β-carborundum, complex formed by a B dopant on a Si site and a Si vacancy defect, 3C polytype, charge -1, spin 1, about Cs symmetry, nucleus: Si with 4 C at 1.84 to 1.90 Å, 1.84 Å from the atom with the most spin by DD-PBE0 on HSE06 geometries (remark: the ground state is unsure; may be spin-contaminated; the isotropic part lacks core polarization) → ²⁹Si Fermi contact term 13.6 MHz, anisotropic ²⁹Si hyperfine constant b (A∥ = a + 2b) 0.18 MHz
bare Ta(110), Si atom (bonded to N and 3 C; one of 2 alike) of intact adsorbed SiMe3(NHSiMe3), coverage 0.81 per nm² by r2SCAN ΔSCF on r2SCAN+rVV10 geometries (remark: not checked against measurements) → core-level Si 2p3/2 binding-energy shift (relative to Si bonded to N and 3 C in gaseous SiMe3(NHSiMe3), after adding the adsorbate-free surface's work function) 0.41 eV, initial-state part of the Si 2p3/2 shift (relative to Si bonded to N and 3 C in gaseous SiMe3(NHSiMe3), after adding the adsorbate-free surface's work function) 2.26 eV, final-state (screening) part of the Si 2p3/2 shift (relative to Si bonded to N and 3 C in gaseous SiMe3(NHSiMe3), after adding the adsorbate-free surface's work function) -1.85 eV
diffusion of the pair of substitutional P and a vacancy on Si sites in bulk tetragonal MoSi2 by r2SCAN meta-GGA (remark: this method missed its lab check) → barrier to migration 0.86 eV
β-Si₃N₄(0001) with 6.0 NH₂ and 6.0 NH per nm², following addition of 5.3 HCl per nm², one impact of a neutral 25 eV Ar atom, incident along the normal, on a line that passes 1.56 Å from Cl 2.5 Å above the top and 0.60 Å from H 0.7 Å above the top, slab at 0 K by RPBE on r2SCAN geometries (remark: not checked against measurements; a longer run might end differently; one trajectory, not a mean) → E(relaxed slab) + E(departed species at rest) − E(initial slab) − E(free projectile) 0.34 eV